Within DFT-PBEsol, CrAu2 intermetallic (space group Pnma) (external pressure of 6 GPa) is found to have a lattice parameter along the a axis of 4.859 Å, a lattice parameter b of 4.595 Å, a unit cell dimension c of 8.335 Å, a density of 15.91 g cm⁻³, a ⟨dNN⟩ of 2.741 Å and a shortest center-to-vertex distance in the Au coordination polyhedron of 2.723 Å.

Ga4P3Bi (space group I-42m) was studied in DFT-PBEsol, where its directionally averaged hole effective mass (harmonic mean) equals 0.106 m0, its modulus of rigidity (Hill average) equals 42.74 GPa, its VRH-averaged elastic modulus E equals 106.5 GPa, its elastic stiffness constant C11 equals 110.3 GPa and its elastic stiffness constant C12 equals 49.11 GPa.

Li2Al2GeO6 (space group C2/m) was studied in DFT-HSE06, where its computed Eg^dir equals 6.999 eV.

the rubidium thallium gold iodide RbTlAu2I4 (space group I222) was studied in DFT-HSE06, where its lattice parameter along the a axis equals 8.491 Å, its lattice parameter b equals 8.937 Å, its unit cell dimension c equals 9.203 Å, its density equals 5.666 g cm⁻³ and its ⟨dNN⟩ equals 2.842 Å.

Within DFT-PBEsol, Mg2ZnAl intermetallic (space group P4mm) is found to have an incompressibility of 52 GPa.

Within DFT-PBEsol, LaIr2Ga2 intermetallic (space group P4/nmm) is found to have a DOS within ~0.2 eV of EF of 0.453 states/eV per atom, a modulus of rigidity (Hill average) of 41.04 GPa, a VRH-averaged elastic modulus E of 112.7 GPa, an elastic stiffness constant C11 of 209.8 GPa, an elastic stiffness constant C12 of 99.45 GPa and an elastic stiffness constant C13 of 125.7 GPa.

NaSO4 (space group P-1) was studied in DFT-HSE06, where its absorption edge at α = 10 μm⁻¹ equals 8.001 eV, its R(589 nm) equals 4.086 %, its index of refraction at 589 nm equals 1.507, its imaginary part of the refractive index at 589 nm equals 0.000, its index of refraction at 193 nm equals 1.646 and its imaginary part of the refractive index at 193 nm equals 0.000.

Within LAK, PbMoF6 (space group I4/m) is found to have a magnetization M of 0.25 μB per atom.